Simulation summary

c-HfO$_{2}$ (111) slab in vacuum (Fm-3m, 4 cation layers), bare, held to its symmetry by PBEsol on r2SCAN+rVV10 geometries (remark: not checked against measurements) → energy of the uncleaved crystal above the bulk monoclinic phase (space group P21/c) 203.4 meV per cation